First-principles data

- HfZr4Zn3 (space group P4/mmm): r2SCAN (remark: doubtful: it relaxed to a cell whose proportions differ from the given one's by over 8%) energy of formation -0.2 eV per atom
- AlB<sub>2</sub>PAs<sub>2</sub> (space group Imm2): r2SCAN energy of formation -0.2 eV per atom